| Formula | System | Functional | Remark | Total hafnium spin population [electrons] | Total magnesium spin population [electrons] | Total oxygen spin population [electrons] |
|---|---|---|---|---|---|---|
| ferroelectric orthorhombic HfO2 | nearest-neighbor Mg_Hf–v_O pair, net charge +1, electron spin 1/2, host O site with 3 bonds to Hf averaging 2.10 Å, symmetry close to C1 | HSE06 hybrid DFT | this charge is never the stable one; the electron may be partly the host's own | -0.03 | 0.00 | 1.03 |